Crystal & Symmetry & System & experiment & Method & Remark & Result \\
\hline
ordered Sn$_{0.5}$Ge$_{0.5}$C$_5$ & P3m1 & - & - & DFT (r2SCAN) & - & DOS near E$_F$ (about ±0.4 eV) 0.128 states/eV per atom \\
CsAuSe$_2$ & P4/mbm & at 1 GPa & - & hybrid DFT (HSE06) & - & calculated band gap E$_g$ 1.77 eV \\
PtIn2 & I4/mcm & on the lattice of RhIn2 & - & LDA (VWN)+SOC & - & DOS near E$_F$ (about ±0.4 eV) 0.441 states/eV per atom \\
Sc$_4$Pt$_3$Zn & P4/mmm & -0.8% biaxial strain in the (001) plane & - & SG4 & - & DOS near E$_F$ (about ±0.2 eV) 0.582 states/eV per atom; ⟨σ$_∥$⟩ (tension positive) -1.647 GPa \\
Mg$_4$NiPtS$_8$ & C2/m & +1.6% uniaxial strain along [100] & - & DFT (r2SCAN) & - & elastic strain energy 1.170 meV atom⁻¹; σ$_{uniaxial}$ (tensile > 0) 1.271 GPa \\
monoclinic NbTe$_2$ & C2/m & - & - & OFR2 & - & DOS near E$_F$ (about ±0.2 eV) 0.414 states/eV per atom \\
TiPdNi$_4$ & F$\bar{4}$3m & - & - & DFT (LDA) & - & DOS near E$_F$ (about ±0.2 eV) 1.080 states/eV per atom \\
Ni$_4$Rh$_5$Zn & P4/mmm & - & - & MACE-MPA-0 (machine-learned potential) & - & C11 173.3 GPa; C12 215.3 GPa; C13 186.9 GPa; C33 233.8 GPa; C44 119.1 GPa \\
Ti$_3$MoRu$_3$Co & P4mm & - & - & DFT (r2SCAN) & doubtful & ΔH$_f$ -0.53 eV atom⁻¹ \\
La$_6$Sn$_3$O$_2$ & I4/mmm & - & - & hybrid DFT (HSE06) & - & calculated band gap E$_g$ 0.00 eV \\
WIr2 & C2/m & - & - & hybrid DFT (HSE06) & - & calculated band gap E$_g$ 0.00 eV \\
dicesium uranium hexabromide & Fm$\bar{3}$m, cubic & - & - & PET-OMat-S (machine-learned potential) & - & ΔH$_f$ -1.79 eV atom⁻¹ \\
Tl$_2$GeClBr$_3$ & Immm & - & - & WC & - & cell volume per atom 32.5 Å³/atom \\
SiC & P21/m & at 2.5 GPa & SiC (6H, P63mc) at ambient pressure: band gap = 3.0 eV (300 K, indirect) & DFT-PBEsol & - & calculated band gap E$_g$ 0.00 eV \\
Mg$_4$PtPdGe$_2$ & P$\bar{6}$m2 & - & - & DFT (r2SCAN) & - & cell parameter a 4.379 Å; lattice parameter c 8.499 Å; density ρ 6.399 g cm⁻³; ⟨d$_{NN}$⟩ 2.679 Å \\
Fe$_3$Ir$_3$Co$_8$ & Cmmm & +1.5% uniaxial strain along [010] & - & DFT-PBEsol & - & DOS near E$_F$ (about ±0.4 eV) 1.280 states/eV per atom; spin polarisation of the electronic states near the Fermi level -21.03 %; maximum site-projected spin moment 2.581 Bohr magnetons; elastic strain energy 1.437 meV atom⁻¹; σ$_{uniaxial}$ (tensile > 0) 2.876 GPa \\
Nb3PtS6Se2 & P3m1 & - & - & rev-vdW-DF2 & - & DOS near E$_F$ (about ±0.4 eV) 0.451 states/eV per atom \\
WAs2 & Cmc21 & - & - & DFT (r2SCAN) & - & longest As bond length in the first coordination shell 2.615 Å \\
C$_{16}$H$_6$Cl$_2$N$_4$ & P2$_1$/c & at 4 GPa & - & DFT (r2SCAN) & - & hole conductivity effective mass (directional harmonic mean) 1.796 m_0 \\
TeSe & F$\bar{4}$3m & - & - & DFT (r2SCAN) & - & DOS near E$_F$ (about ±0.2 eV) 0.948 states/eV per atom; Fermi-surface average of v$_F$ 4.813 10⁵ m/s; total energy with respect to the P1 structure 575.2 meV atom⁻¹ \\
SrRuO$_3$ & P6$_3$mc & at 15 GPa & SrRuO3 (Pnma) at ambient pressure: band gap = 0 eV (a metal, no gap) & DFT (r2SCAN) & - & calculated band gap E$_g$ 0.00 eV \\
Nb4Mn4Ni4Tl3Ga & P-43m & - & - & DFT-PBEsol & not the ground state & ΔH$_f$ 0.16 eV atom⁻¹ \\
VAu & P4/mmm & -1.5% uniaxial strain along [001] & - & OFR2 & - & calculated band gap E$_g$ 0.00 eV \\
HgPbSe$_2$ & P$\bar{4}$m2 & on the lattice of HgPbS2 & - & DFT (r2SCAN) & - & calculated smallest valence-to-conduction band gap at the same k-point 1.017 eV \\